Simulation summary

When Ca2 Mn1 Se3 (Cmcm) is calculated with r²SCAN+rVV10, the V/N is 25.0 A^3/atom.